Simulation summary

formula & space group & case & theory & volume [Å³ per atom] \\
\hline
NaLiLaBiSe4 & Pm & 2 + 2 superlattice & PET-OMat-S (machine-learned potential) & 26.9 \\
Ta$_3$FeNi & Cmmm, No. 65 & 1 + 1 superlattice & PBEsol & 14.9 \\